{"compound": "Mg₃Y₃LuCo₂", "space_group": "Pm, #6", "method": "AM05", "remark": "doubtful: it includes the strain energy of another functional's geometry", "alloy formation enthalpy from the P2/m parent compounds Mg₃Y₄Co₂ and Mg₃Lu₄Co₂ [meV per atom]": -0.398}